First-principles data

Ag5InF8 (C2/m) by r2SCAN => average volume per atom 16 Å³/atom
Ni3Pd2Pt3 (Pmmm) by r2SCAN => μ_0M 0.47 T, electron spin polarisation at ε_F -64 %
Na3MnF7 (Cm) by HSE06 => largest absolute integrated magnetization in any Mn atomic sphere 2.54 μB
HfNbNiGe2 (C2/m) by r2SCAN => Bader volume averaged over Hf sites 13.8 Å3, Bader volume averaged over Nb sites 16.1 Å3, Bader volume averaged over Ni sites 13.4 Å3, Bader volume averaged over Ge sites 17.6 Å3
La6US12 (R-3) by r2SCAN+rVV10 shifted to the HSE06 gap => index of refraction at 589 nm for light polarized perpendicular to the c-axis 2.72, index of refraction along c at a wavelength of 589 nm 2.64
Ba2Pd6SiSb (R-3m) by r2SCAN => imaginary part of the interband dielectric function at 3 eV 9.7, imaginary part of the interband dielectric function at 5 eV 4.9
Fe2RuRh9 (P4/mmm) by r2SCAN => formation enthalpy -0.1 eV/atom
MnSeAt (Pmmn) by r2SCAN+rVV10 => μ_0M 0.53 T, electron spin polarisation at ε_F 100 %
RbRu2(P2O7)2 (P-1) by r2SCAN => energy above the ground-state hull 0.0 meV per atom, cohesive energy 5.19 eV/atom, density 3.97 g/cm^3
Li2HfAl9 (P4/mmm) by r2SCAN => average net Bader charge per Li atom 0.85 e, average net Bader charge per Hf atom 0.71 e, average net Bader charge per Al atom -0.27 e
K2BO2(OH) (Pnma) by r2SCAN => energy above the ground-state hull 0.0 meV per atom, cohesive energy 4.72 eV/atom, density 2.31 g/cm^3
Zr3Al5 (Pmmm) by r2SCAN => density of states at the Fermi energy 0.44 per eV per atom
BiMg2FeO6 (R3) by r2SCAN+U => splitting between the top valence band and the next same-spin band 0.08 eV
Zr2FeAg (P4/mmm) by r2SCAN => ρλ along the worst axis 16.3 ×10⁻¹⁶ Ω m²
Hf2Pd9Sb (P4/mmm) by r2SCAN => ρλ along the worst axis 67.1 ×10⁻¹⁶ Ω m²
Ni2Rh5Ir2 (P-1) by r2SCAN => plasma energy 4.66 eV, square root of the mean-square Fermi velocity 3.05 ×10⁵ m/s, λ × ρ_0 7.70 ×10⁻¹⁶ Ω m², minimum plasma energy ħω_p 4.49 eV, maximum plasma energy ħω_p 4.82 eV, product of resistivity and electron mean free path along the most favourable axis 7.29 ×10⁻¹⁶ Ω m²
SO2F2 (sulfuryl fluoride) (P4_12_12) by r2SCAN+rVV10 => energy separation between the two highest valence bands 0.00 eV
LaZn2AsN (Cmcm) by r2SCAN => ρλ along the worst axis 172 ×10⁻¹⁶ Ω m²
TcCl4 (technetium tetrachloride) (Pbca) by r2SCAN+rVV10 => rigidity modulus 11.0 GPa, Young's modulus of elasticity 26.8 GPa, Poisson ratio 0.22, density 3.28 g/cm^3, bulk modulus B 15.2 GPa, Ranganathan–Ostoja-Starzewski anisotropy index 0.93; vs measured: density 3.3 g/cm³
PbTmInBr6 (P-31c) by r2SCAN+rVV10 shifted to the HSE06 gap (remark: 4f levels left out) => E_onset (direct absorption, α = 1/μm) 3.83 eV, computed absorption onset relative to the band gap 0.05 eV, E_onset (direct absorption, α = 10/μm) 4.06 eV, 589 nm absorption coefficient due to k-conserving transitions 0.00 per μm, η_max of an ideal 0.5 μm thick solar cell (direct transitions only) 0.2 %
RbCr5S8 (C2/m) by r2SCAN => incompressibility 63 GPa
HfNi2Si3 (I4/mmm) by r2SCAN => incompressibility 178 GPa
KAcSiS4 (P2_1/m) by r2SCAN+rVV10 => electron m* (∥ b) 0.74 mₑ, effective mass m_n* for electrons 9° away from [10−1] 1.2 mₑ, effective mass m_n* for electrons 7° away from [101] 2.7 mₑ
Li6Pb2O7 (P-1) by r2SCAN => effective mass m_n* for electrons 12° away from [1−10] 0.42 mₑ, effective mass m_n* for electrons 12° away from [110] 0.50 mₑ, electron effective mass along a direction 9° from the reciprocal axis c* 0.60 mₑ